We ran DFT-PBE on the cadmium manganese zinc telluride Cd2MnZnTe4 in Cm and found that its volume is 33.8 Å³/atom.